{"compound": "D8m pentamolybdenum trisilicide", "system": "(100) top surface, current along [001], single crystal with fully diffuse surfaces", "method": "r²SCAN + a Boltzmann size-effect model", "remark": "not checked against measurements; its bulk resistivity comes from a calculation that missed its lab check", "resistivity of a 5 nm wide square wire at 295 K [μΩ-cm]": 81.6, "resistivity of a 10 nm wide square wire at 295 K [μΩ-cm]": 64.2, "resistivity of a 20 nm wide square wire at 295 K [μΩ-cm]": 55.8}
{"compound": "ZrSi2-type LuGe₂", "system": "(100) top surface, current in that plane and perpendicular to [001], single crystal with fully diffuse surfaces", "method": "r²SCAN + a Boltzmann size-effect model", "remark": "not checked against measurements; its bulk resistivity comes from a calculation that missed its lab check", "resistivity of a 5 nm wide square wire at 295 K [μΩ-cm]": 99.1, "resistivity of a 10 nm wide square wire at 295 K [μΩ-cm]": 71.4, "resistivity of a 20 nm wide square wire at 295 K [μΩ-cm]": 58.0}
{"compound": "half-Heusler MgPtSb", "system": "(111) top surface, current along [10-1], single crystal with fully diffuse surfaces", "method": "r²SCAN + a Boltzmann size-effect model", "remark": "not checked against measurements; its bulk resistivity comes from a calculation that missed its lab check", "resistivity of a 5 nm wide square wire at 295 K [μΩ-cm]": 36.6, "resistivity of a 10 nm wide square wire at 295 K [μΩ-cm]": 23.7, "resistivity of a 20 nm wide square wire at 295 K [μΩ-cm]": 17.3}
{"compound": "MgIn₃", "space_group": "Pm3̄m", "system": "averaged over orientations, single crystal with fully diffuse surfaces", "method": "RPBE + a Boltzmann size-effect model", "remark": "not checked against measurements; its bulk resistivity comes from a calculation that missed its lab check", "resistivity of a 5 nm wide square wire at 295 K [μΩ-cm]": 28.7, "resistivity of a 10 nm wide square wire at 295 K [μΩ-cm]": 18.9, "resistivity of a 20 nm wide square wire at 295 K [μΩ-cm]": 14.0, "resistivity of a 50 nm wide square wire at 295 K [μΩ-cm]": 11.2}